DFT results

We ran r2SCAN on Sc2W3Ir3 in P4/mmm, No. 123 and found that its ΔEf is -0.46 eV/atom.